First-principles data

* gaseous Ti(SiH3)Cl3⁻, doublet, anion of: trichloro(silyl)titanium: ωB97X-D3(BJ) zero-point energy 0.739 eV, lowest normal-mode frequency (harmonic) 22 1/cm, highest vibrational frequency in the harmonic approximation 2134 1/cm
* gaseous AlH2(CF3)⁺, doublet, rearranged, cation of: dihydrido(trifluoromethyl)aluminium: ωB97X-D3(BJ) zero-point energy 0.717 eV, lowest normal-mode frequency (harmonic) 33 1/cm, highest vibrational frequency in the harmonic approximation 2140 1/cm
* gaseous GeMeEt, name: ethyl(methyl)germanium: ωB97X-D3(BJ) zero-point energy 2.725 eV
* gaseous WF5(OEt), name: ethoxopentafluorotungsten: ωB97X-D3(BJ) zero-point energy 2.270 eV
* gaseous GeH2(GeH3), name: (germyl)dihydridogermanium: ωB97X-D3(BJ) zero-point energy 1.030 eV, lowest normal-mode frequency (harmonic) 113 1/cm, highest vibrational frequency in the harmonic approximation 2188 1/cm
* gaseous AlO2, name: aluminium dioxide: ωB97X-D3(BJ) zero-point energy 0.141 eV
* gaseous Y(iPr-fmd)2⁻, singlet, anion of: bis(N,N'-diisopropylformamidinato)yttrium: ωB97X-D3(BJ) (remark: a ground state's spin is unsure; more diffuse functions might bind the anion more; the ion is at best metastable) zero-point energy 11.772 eV
* gaseous SF3⁺, singlet, cation of: sulfur trifluoride: ωB97X-D3(BJ) zero-point energy 0.269 eV